DFT results

According to HSE, neutral Vac_{P} in hexagonal Al2 P2 Sr1 [P6_3/mmc, hexagonal] (40-atom supercell) has a calculated gap between filled and empty levels of 0.000 eV.